First-principles data

With rVV10, we obtain for GaSeF (space group No. 11) (remark: doubtful) a mh* (harmonic average over directions) of 1.705 m₀. With PET-OMAD-S+D3(BJ) (machine-learned potential), we obtain for BiSbS2Te (space group P2/m) an E_f of -0.29 eV/atom.